DFT results

- zirconium disilicide (space group Cmcm, #63), diffusion of interstitial S, resting state: S_Si + kicked-out Si: r2SCAN+rVV10 on rescaled r2SCAN geometries (remark: not checked against measurements) activation energy for migration in the (010) plane neglecting zero-point energy 1.17 eV, E_m in the (010) plane (incl. r2SCAN ZPE) 1.16 eV